{"compound": "the reaction 3 Mo(PF3)6(g) + SiH3N(CH3)2(g) → Mo3Si(s) + 18 PF3(g) + CH3NCH2(g) + 2 H2(g)", "method": "rev-vdW-DF2", "remark": "this method missed its lab check, putting depositions too far uphill", "ZPE-uncorrected reaction energy (electronic energies only) [eV]": 9.21, "Gibbs free energy of reaction at 200 °C and 1 bar partial pressure of each gas [eV]": -5.33, "Gibbs free energy of reaction at 300 °C and 1 bar partial pressure of each gas [eV]": -8.04, "Gibbs free energy of reaction at 400 °C and 1 bar partial pressure of each gas [eV]": -10.71}
{"compound": "the Al adatom on Sc-terminated C15 Al2Sc(100)", "system": "ideal cut, lowest-energy termination", "method": "RPBE", "remark": "not checked against measurements; may include the magnetism of the slab's underside; this ideal face wouldn't be stable in equilibrium", "E_form^eff (T = 300 °C, vs. bulk crystal at exact stoichiometry) [eV]": 0.08}
{"compound": "pristine amorphous InGaZnO4", "system": "etch step CF4(g) → CF3 (on 1 O) + F (on 1 Ga and 1 Zn) (CF4 breaking its C-F bond), lateral cell size: 1.16 nm²", "method": "r2SCAN+rVV10", "remark": "one patch of a glass that a learned potential made", "ZPE(TS) − ZPE(adsorbed reactant) [eV]": -0.05, "zero-point energy difference, transition state minus isolated reactants [eV]": -0.03, "ZPE(adsorbed reactant state) − ZPE(separated reactants) [eV]": 0.02, "change in zero-point energy from the separated reactants to the product [eV]": 0.02}
{"compound": "gaseous CFICF", "method": "ωB97M-V//ωB97X-D3(BJ)", "remark": "not checked against measurements", "adiabatic electron affinity (EA_a) [eV]": 2.70}
{"compound": "monolayer MoS2 with 2.9 × 10¹⁴ cm⁻² of adsorbed fluorine", "system": "in-plane supercell area: 1.40 nm2", "method": "HSE06//r2SCAN+rVV10", "remark": "a rebuilt layer, which a real surface needn't reach", "change in vacuum level on surface modification, aligned to the potential in the slab interior [eV]": 0.14}
{"compound": "reaction Cu(cod)* + O* → Cu(cyclo[CH2CH2CHCHCH2CHCHCH])* + OH* on Cu(111)", "system": "cod: 1,5-cyclooctadiene", "method": "r2SCAN+rVV10//rev-vdW-DF2", "remark": "the same calculation in rev-vdW-DF2 missed its lab check; a lower minimum lies just before the saddle", "ETS − EIS, with the reactants adsorbed separately as the initial state [eV]": 0.70}
{"compound": "bare ruthenium(0001)", "system": "reaction Ti(NMe2)4 → C8H23N4Ti* + H* (by C-H scission; Ti(NMe2)4 = tetrakis(dimethylamido)titanium) at a full inhibitor layer of acetic acid (bound by AcOH → C2H3O2* + ½ H2; 7.6 per nm²), less one molecule per cell,, 1.57 nm² periodic slab model", "method": "r2SCAN+rVV10", "remark": "not checked against measurements", "ΔE‡ relative to the separated reactants [eV]": 0.61, "activation barrier relative to the adsorbed state [eV]": 1.20, "shift of the transition-state energy by the inhibitor, inhibited less uninhibited surface, each at its best site [eV]": 3.96}
{"compound": "P-4m2 Si3Ge doped with 1.5×10²¹ cm⁻³ B (4.17% of the Si sites)", "system": "ordered alloy, periodic array of neutral dopants, site beside 4 Si, at the undoped r2SCAN lattice, site symmetry -42m, no spin-orbit coupling", "method": "r2SCAN meta-GGA", "remark": "not checked against measurements; another form is close in energy, and other methods may prefer it", "doped-to-undoped band velocity ratio at the Fermi surface, corrected for supercell band folding": 0.99, "unfolded spectral weight at the Fermi wave vector kF [%]": 99, "B band character at EF [%]": 3.4, "band weight on replaced host atom (undoped, at FS) [%]": 2.7}